DFT results

According to SevenNet-l3i5 (machine-learned potential), a F_S center in Cu3AsS4 (#215) (site fraction 1/16) has a substitution energy E_sub of -2.11 eV.
At the r2SCAN level, MnFeRhSi (F-43m) shows a calculated band gap of 0.00 eV.
At the r2SCAN level, a neutral Mo_Ta center (next to 8 Ta) in MoTa7 (#229) (periodic cell with 32 atoms) shows a mean radial displacement of the defect's first coordination shell (positive outward) of -0.047 Å and a max. displacement of host atoms of 0.051 Å.
At the HSE06 level, Sc2CoGa (Fm-3m) (remark: not the ground state; doubtful) shows a highest spin magnetic moment among all atomic sites of 1.837 Bohr magnetons.
At the HSE06 level, PdMg11Ca (#12) shows a density of states within about 0.4 eV of the Fermi energy of 0.406 states/eV per atom.
At the HSE06 level, a CoLa4Te2(100) slab (#139) (9.7 Å thick) shows a density of states within about 0.2 eV of the Fermi energy of 0.727 states/eV per atom.
At the LDA+SOC level, a sheet of 1T-HfSe2 (P-3m1) (2 layers) shows an electron affinity χ of 5.29 eV.
At the rev-vdW-DF2 level, Nb2SnReSe8 (Cm) shows a density of states within about 0.4 eV of the Fermi energy of 0.421 states/eV per atom.
According to PBEsol+DMFT, a Mn2Ge(100) slab (#139) (8.8 Å thick) has a max. long-lived d moment (PM state) of 3.879 Bohr magnetons and a largest instantaneous d-shell magnetic moment of 3.959 Bohr magnetons.
At the LDA level, Ca3Ag3As2Sb (P-62m) (remark: doubtful: it includes the strain energy of another functional's geometry) shows a formation energy from the elements of -0.82 eV/atom.
According to r2SCAN+D3(BJ), a freestanding sheet of Ti2ZrSe6 has an electron affinity χ of 5.42 eV.
At the PBEsol level, a freestanding sheet of TiHf3S3Se5 shows an E_vac − E_VBM of 5.50 eV.